First-principles data

Within HSE06, a vacant oxygen site (Va_O) in HZO (HfZrO4) (Pc, #7) (polar orthorhombic phase, Hf and Zr in alternate (001) planes, charge +1, spin 1/2, on the O site with 1 Hf and 2 Zr at a mean 2.11 Å, about C1 symmetry, nucleus: O with 2 Zr at 2.14 to 2.15 Å and 2 Hf at 2.14 to 2.29 Å, 2.15 Å from the atom with the most spin) is found to have an isotropic ¹⁷O hyperfine coupling a of -13.3 MHz, an axial ¹⁷O hyperfine coupling b (A∥ = a + 2b) of -2.04 MHz, a quadrupole coupling eQVzz/h of ¹⁷O of -1.18 MHz, a field-gradient asymmetry η of 0.83, a net spin on the atom (in its Voronoi cell) of 0.013 electrons and a net s spin on the atom (in its PAW sphere) of 0.001 electrons.
Within HSE06, the gallium–vacancy complex (Ga_Zn–Va_Zn) in B4 zinc oxide (charge +1, spin 1, about Cs symmetry, nucleus: O with 3 Zn at 2.00 to 2.01 Å, with the most spin, mean of 2 alike) is found to have an isotropic ¹⁷O hyperfine coupling a of -27.1 MHz, an axial ¹⁷O hyperfine coupling b (A∥ = a + 2b) of -63.1 MHz, a quadrupole coupling eQVzz/h of ¹⁷O of -13.4 MHz, a field-gradient asymmetry η of 0.01, a net spin on the atom (in its Voronoi cell) of 0.864 electrons and a net s spin on the atom (in its PAW sphere) of 0.013 electrons.
Within DD-PBE0 on HSE06 geometries, B on Si's site in α-quartz SiO2 (P3221) (charge +1, spin 1, about C2 symmetry, nucleus: O with 1 B at 1.47 Å and 1 Si at 1.69 Å, with the most spin, mean of 2 alike) (remark: a lower, rearranged state exists; HSE06, which gave the structure, may spread the hole too far) is found to have an isotropic ¹⁷O hyperfine coupling a of -30.2 MHz, an axial ¹⁷O hyperfine coupling b (A∥ = a + 2b) of -54.4 MHz, a quadrupole coupling eQVzz/h of ¹⁷O of 11.0 MHz and a net spin on the atom (in its Voronoi cell) of 0.676 electrons.
Within PBEsol on HSE06 geometries, the magnesium–vacancy complex (Mg_Al–Va_Al) in alpha-alumina (R-3c, #167) (charge -1, spin 1/2, about C1 symmetry, nucleus: O with 3 Al at 1.86 to 1.92 Å, with the most spin) (remark: the ground state is unsure) is found to have an isotropic ¹⁷O hyperfine coupling a of -26.5 MHz, an axial ¹⁷O hyperfine coupling b (A∥ = a + 2b) of -88.4 MHz, a quadrupole coupling eQVzz/h of ¹⁷O of -8.37 MHz and a net spin on the atom (in its Voronoi cell) of 0.572 electrons.
Within DD-PBE0 on HSE06 geometries, a scandium-for-hafnium substitution (Sc_Hf) in monoclinic hafnium oxide (P21/c, #14) (charge 0, spin 1/2, about C1 symmetry, nucleus: O with 2 Hf at 2.14 to 2.23 Å and 1 Sc at 2.19 Å, with the most spin) (remark: a lower, rearranged state exists) is found to have an isotropic ¹⁷O hyperfine coupling a of -42.0 MHz, an axial ¹⁷O hyperfine coupling b (A∥ = a + 2b) of -119 MHz, a quadrupole coupling eQVzz/h of ¹⁷O of -14.1 MHz and a net spin on the atom (in its Voronoi cell) of 0.804 electrons.
Within DD-PBE0 on HSE06 geometries, interstitial oxygen (O_i) in beta-gallium oxide (charge +1, spin 1/2, about C1 symmetry, nucleus: O with 1 O at 1.31 Å and 2 Ga at 2.05 to 2.06 Å, part of the defect, 1.31 Å from the atom with the most spin) is found to have an isotropic ¹⁷O hyperfine coupling a of -43.8 MHz, an axial ¹⁷O hyperfine coupling b (A∥ = a + 2b) of -76.2 MHz, a quadrupole coupling eQVzz/h of ¹⁷O of -13.1 MHz and a net spin on the atom (in its Voronoi cell) of 0.414 electrons.
The vacancy–hydrogen complex (Va_Hf–H_i) in hafnium silicate (HfSiO4) (I41/amd, #141) (charge 0, spin 1/2, about C1 symmetry, nucleus: O with 1 Si at 1.70 Å and 1 Hf at 2.40 Å, with the most spin) was studied in r²SCAN on HSE06 geometries (remark: this charge is never the stable one; in a test radical the isotropic part was over 25% off the all-electron value), where its isotropic ¹⁷O hyperfine coupling a equals -88.8 MHz and its axial ¹⁷O hyperfine coupling b (A∥ = a + 2b) equals -121 MHz.
Interstitial F next to interstitial H in monoclinic ZrO2 (P21/c) (charge -1, spin 1/2, about C1 symmetry, nucleus: O with 4 Zr at 2.15 to 2.28 Å, 2.17 Å from the atom with the most spin) was studied in PBEsol on HSE06 geometries (remark: this charge is never the stable one), where its isotropic ¹⁷O hyperfine coupling a equals 1.69 MHz, its axial ¹⁷O hyperfine coupling b (A∥ = a + 2b) equals -5.24 MHz, its quadrupole coupling eQVzz/h of ¹⁷O equals 0.37 MHz and its net spin on the atom (in its Voronoi cell) equals 0.060 electrons.